Task: estimate the HSE result for Zn2Cr5P6O24 (P-1).
Answer: calculated least direct gap 2.26 eV

Task: estimate the HSE result for C8H10N4O5 (P-1).
Answer: calculated least direct gap 4.14 eV and calculated band gap with spin-orbit coupling 4.14 eV

Task: estimate the HSE result for Ca3PbTe4 (Cmmm).
Answer: calculated least direct gap 2.79 eV, calculated band gap with spin-orbit coupling 2.19 eV and calculated least direct gap with spin-orbit coupling 2.23 eV

Task: estimate the HSE result for InSr2S4 (P-1).
Answer: calculated least direct gap 2.76 eV and calculated band gap with spin-orbit coupling 2.76 eV